First-principles data

DFT (r2SCAN) run on ZrNdH4 (space group I41/amd) finished: cell volume per atom = 11 Å³/atom
r2SCANh run on Zn2CdMgS4 (space group I-42m) finished: cell volume per atom = 22 Å³/atom
DFT (r2SCAN) run on Cd2AgMg3Nd3 (space group P-62m) finished: cell volume per atom = 26 Å³/atom
DFT (r2SCAN) run on RaMn2P2 (space group I4/mmm) finished: cell volume per atom = 22 Å³/atom
r2SCAN+rVV10 run on YTlS2 (space group R-3m) finished: cell volume per atom = 26 Å³/atom
DFT (r2SCAN) run on Er5GeS5 (space group C2/m) finished: cell volume per atom = 23 Å³/atom
r2SCAN+rVV10 run on Ag2S3 (space group Fdd2) finished: cell volume per atom = 22 Å³/atom
DFT (r2SCAN) run on Cu4YP2 (space group P42/mnm) finished: cell volume per atom = 14 Å³/atom
r2SCAN+rVV10 run on FeSbSe (space group P21/c) finished: cell volume per atom = 18 Å³/atom
DFT (r2SCAN) run on GdZn2 (space group Fd-3m) finished: cell volume per atom = 19 Å³/atom
DFT (r2SCAN) run on PdLi3H2 (space group P-3m1) finished: cell volume per atom = 10 Å³/atom
r2SCAN+rVV10 run on HfZrS2 (space group R-3m) finished: cell volume per atom = 17 Å³/atom